Ir_Y⁰ (5-fold site) in Y-Ir compound Y5Ir3 [Cc] (supercell size: 32 atoms, chemical potential limit: Y-rich) was studied in DFT-HSE06 (remark: doubtful: it includes the strain energy of another functional's geometry), where its defect formation energy equals 3.95 eV. Within GFN1-xTB (tight binding), ordered Sn0.0625Ge0.0625Si0.875 [R3m] is found to have a calculated E_LUMO − E_HOMO of 0.000 eV. Bi2Te3SeCl8 [P1] was studied in rev-vdW-DF2, where its volume equals 31.3 Å3/atom. Sn_Ga (site 2 of 2) in Rh-Cu-Zn-Ga compound Rh4CuZnGa2 [P4/mmm] (1 in every 8 substituted) was studied in PET-OMAD-S (machine-learned potential), where its substitutional energy equals 0.25 eV. Within DFT-HSE06, a (100) surface slab of Ba-Au-Ni-Sn compound BaAuNiSn2 (with a thickness of about 9 Å, orientation given in the ordered crystal's own axes) is found to have a mean density of states in a window of roughly ±0.2 eV centred on EF of 0.564 states/eV per atom. Ge_Al (site 1 of 2) in Al [P4_132] (1 in every 40 substituted) was studied in DFT-PBEsol, where its substitutional energy equals 0.18 eV. TeO3 [C2/m] was studied in GW (G0W0@PBEsol), where its calculated lowest direct band-gap energy E_dir equals 5.038 eV. The (110) surface of ScNbCo2 [P4/mmm] (6.4 Å film) was studied in PBEsol+SOC, where its specific surface energy equals 1.77 J m-2.